Q: What does PBEsol give for antipolar orthorhombic (Pbca) ZrO2 with Sb on 6.25% of the cation sites and compensating vacancies on 1.56% of the O sites (stress-free, one quasi-random Zr30Sb2O63 cell) (remark: not checked against measurements)?
A: The shortest edge of the pseudocubic cell is 5.032 Å, the middle edge of the pseudocubic cell is 5.096 Å and the longest edge of the pseudocubic cell is 5.267 Å.

Q: What does r²SCAN+rVV10 give for m-phase Hf0.5Zr0.5O2 (P21/c) containing magnesium at 3.12% and tungsten at 3.12% of all cations (stress-free, one quasi-random Hf15Zr15MgWO64 cell) (remark: not checked against measurements)?
A: The shortest edge of the pseudocubic cell is 5.101 Å, the middle edge of the pseudocubic cell is 5.195 Å and the longest edge of the pseudocubic cell is 5.266 Å.